First-principles data

[DFT-r2SCAN] Ca4TiTa3N8 (R-3m, no. 166): CIE 1976 lightness = 54, CIELAB a* = 1, CIE b* = -10, C*ab = 10
[r2SCAN+rVV10] KBaYBr6 (P-31c): mean Bader atomic volume of potassium = 22.5 Å³, mean Bader atomic volume of barium = 28.9 Å³, mean Bader atomic volume of yttrium = 14.7 Å³, mean Bader atomic volume of bromine = 44.7 Å³
[DFT-r2SCAN] LuRuB2 (Pnma, no. 62): D(EF) = 0.58 per eV per atom
[DFT-r2SCAN] Ba2SrCu2 (P4/mbm, no. 127): unscreened Drude plasma energy = 2.12 eV, lowest unscreened intraband plasma energy over electric-field directions = 2.04 eV, energy of the lowest-lying plasmon = 7.39 eV, negative of the ratio of the real to the imaginary part of the permittivity at 633 nm = 0.65, absorptance averaged over the solar spectrum in the opaque limit = 40 %, luminous transmittance of a 10 nm thick film = 45 %
[r2SCAN+rVV10] C7H7CoNO6 (C2/c, no. 15): elastic tensor component C46 = -2.1 GPa
[r2SCAN+U] Cu5Co19O32 (Cm, no. 8): separation of the two highest valence bands in the VBM spin channel = 0.04 eV
[r2SCAN+rVV10] RbMgAlCl6 (P-31c, no. 163): effective hole mass parallel to the ab plane = 4.2 m_e
[DFT-r2SCAN] Sr2InZrO6 (P21/c, no. 14): mean Bader atomic volume of strontium = 16.5 Å³, mean Bader atomic volume of indium = 11.2 Å³, mean Bader atomic volume of zirconium = 9.9 Å³, mean Bader atomic volume of oxygen = 14.4 Å³
[r2SCAN+rVV10] C12H28N6NiS2 (P-1): V/N = 8.5 Å3/atom
[r2SCAN+rVV10 shifted to the HSE06 gap] CaCl2F2 (C2/m, no. 12): refractive index in the long-wavelength limit = 1.65, clamped-ion dielectric permittivity ε(∞) = 2.72, optical constant n at 589 nm = 1.67, Δn(λ → ∞) = 0.362, refractive-index anisotropy at 589 nm = 0.392, νd = 43
[r2SCAN+rVV10] La3YSe4 (Cmmm, no. 65): mean Bader atomic volume of lanthanum = 23.4 Å³, mean Bader atomic volume of yttrium = 16.5 Å³, mean Bader atomic volume of selenium = 32.3 Å³
[DFT-r2SCAN] Th2SbN2 (I4/mmm): λ at the reflectance dip = 660 nm, R_min at the reflectivity dip = 15 %
[DFT-r2SCAN] Sc4Ir2Ag (R-3m): plasma frequency = 3.99 eV, root-mean-square Fermi velocity = 4.47 ×10⁵ m/s, interconnect figure of merit ρλ = 14.3 ×10⁻¹⁶ Ω m², lowest plasma frequency ωp = 3.94 eV, maximum Drude plasma frequency = 4.02 eV, figure of merit ρλ along the optimal transport axis = 14.1 ×10⁻¹⁶ Ω m²
[DFT-r2SCAN] YAl2 (P63/mmc, no. 194): plasma frequency = 3.93 eV, root-mean-square Fermi velocity = 4.54 ×10⁵ m/s, interconnect figure of merit ρλ = 15.8 ×10⁻¹⁶ Ω m², lowest plasma frequency ωp = 3.73 eV, maximum Drude plasma frequency = 4.32 eV, figure of merit ρλ along the optimal transport axis = 14.0 ×10⁻¹⁶ Ω m²
[DFT-r2SCAN] HfTi2N3 (Immm, no. 71): elastic tensor component C11 = 514 GPa, elastic tensor component C12 = 135 GPa, elastic tensor component C13 = 177 GPa, elastic tensor component C22 = 607 GPa, elastic tensor component C23 = 146 GPa, elastic tensor component C33 = 490 GPa
[DFT-r2SCAN] ScPd2Si3 (C2/m): Fermi-level DOS projected onto Sc 3d orbitals (per eV per Sc atom) = 0.80, Fermi-level DOS projected onto Pd 4d orbitals (per eV per Pd atom) = 0.30, Fermi-level DOS projected onto Si 3p orbitals (per eV per Si atom) = 0.31
[r2SCAN+U] ZnNiTe3O8 (C2, no. 5): Ni spin moment magnitude (with SOC) = 1.70 μB
[r2SCAN+rVV10] C21H16N2O (Cc, no. 9): electron density-of-states effective mass = 6.2 m_e, Nc at room temperature = 3.8e+20 cm^-3, energy difference between the first and second conduction bands = 0.00 eV, effective mass of holes = 3.0 m_e, hole density-of-states effective mass = 5.5 m_e, valence-band effective DOS at room temperature = 3.2e+20 cm^-3
[DFT-r2SCAN] LaYUO6 (P-31c, no. 163): calculated SOC-corrected minimum direct gap = 2.19 eV
[r2SCAN+rVV10 shifted to the HSE06 gap] Sb(CH3)(N3)2 (P-1, no. 2): RI at 589 nm (35° from the c axis) = 1.84, RI at 589 nm (55° from the c axis) = 2.03, real part of the refractive index at 589 nm with the electric field 14° off the b axis = 2.42
[DFT-r2SCAN] Cu6NbVSe8 (P-42m, no. 111): electron density-of-states effective mass = 2.2 m_e, Nc at room temperature = 8.4e+19 cm^-3, energy difference between the first and second conduction bands = 0.07 eV, effective mass of holes = 0.80 m_e, hole density-of-states effective mass = 1.3 m_e, valence-band effective DOS at room temperature = 3.9e+19 cm^-3
[DFT-r2SCAN] TiRh2Sn2 (Pmmn, no. 59): density of states at the Fermi level with spin-orbit coupling = 0.40 per eV per atom
[r2SCAN+rVV10] NaTlNpTe3 (P21/m, no. 11): Vzz at the Na nucleus = 0.131 ×10²¹ V/m², sodium electric field gradient (EFG) asymmetry parameter = 0.28, unsigned quadrupole coupling constant (QCC) of Na = 0.330 MHz, max. NQR freq. (Na) = 0.167 MHz, Vzz at the Tl nucleus = -3.74 ×10²¹ V/m², thallium electric field gradient (EFG) asymmetry parameter = 0.85
[r2SCAN+rVV10] PbSn3S6 (P21/m, no. 11): sulfur 3p occupation number per atom = 4.6, occupied S 3p band centre relative to the VBM = -2.90 eV